According to r²SCAN+rVV10, amorphous Al0.45Y0.24Si0.19Hf0.12O1.66 (remark: a learned potential made the glass; this method failed its lab check; its conductivities tend to be low) has an AF thermal conductivity at 100 K of 0.407 W/mK, an AF thermal conductivity at 150 K of 0.585 W/mK, an AF thermal conductivity at 200 K of 0.717 W/mK, an AF thermal conductivity at 250 K of 0.813 W/mK, an AF thermal conductivity at 400 K of 0.975 W/mK and an AF thermal conductivity at 500 K of 1.03 W/mK.
At the r²SCAN+rVV10 level, amorphous Si3N4-AlN (molar ratio 38.7:61.3) (remark: a learned potential made the glass; this method failed its lab check; its conductivities tend to be low) shows an Allen–Feldman thermal conductivity κ_AF at 300 K of 1.46 W/mK and a thermal diffusivity at 300 K of 0.670 mm²/s.
According to r²SCAN+rVV10, amorphous Se0.6Ge0.23As0.17 (remark: a learned potential made the glass) has a harmonic phonon specific heat at 100 K of 0.219 kJ/(kg K), a harmonic phonon specific heat at 150 K of 0.264 kJ/(kg K), a harmonic phonon specific heat at 200 K of 0.287 kJ/(kg K), a harmonic phonon specific heat at 250 K of 0.299 kJ/(kg K), a harmonic phonon specific heat at 300 K of 0.306 kJ/(kg K) and a harmonic phonon specific heat at 400 K of 0.314 kJ/(kg K).
At the DFT-r2SCAN level, amorphous yttrium hafnium lanthanum oxynitride (Y0.39Hf0.38La0.23O0.759N0.621) (remark: a learned potential made the glass) shows an ε_s of 22.007.
At the r²SCAN+rVV10 level, amorphous CH (atomic ratio C:H = 78:22, ρ = 1.854 g/cm³) (remark: a learned potential made the glass; this method failed its lab check; its conductivities tend to be low) shows an AF thermal conductivity at 100 K of 0.354 W/mK, an AF thermal conductivity at 150 K of 0.589 W/mK, an AF thermal conductivity at 200 K of 0.811 W/mK, an AF thermal conductivity at 250 K of 1.01 W/mK, an AF thermal conductivity at 400 K of 1.43 W/mK and an AF thermal conductivity at 500 K of 1.60 W/mK.
According to r²SCAN+rVV10, amorphous Hf54La46 oxide (remark: a learned potential made the glass) has an amorphous limit of thermal conductivity (Cahill–Pohl) at 300 K of 0.78 W/mK, a high-T Cahill-Watson-Pohl minimum thermal conductivity of 0.85 W/mK, a longitudinal sound velocity of 4.47 km/s and a v_T of 2.31 km/s.
According to r²SCAN+rVV10, amorphous As0.36S0.36Ge0.28 (remark: a learned potential made the glass) has an average Z*(As) of 0.09 e, an average Z*(Ge) of 2.22 e and an average Z*(S) of -1.79 e.
According to r²SCAN+rVV10, amorphous Sn0.61Ge0.25In0.14O1.93 (remark: a learned potential made the glass) has a dielectric constant (electronic part) of 4.16 and an ε(0) of 14.4.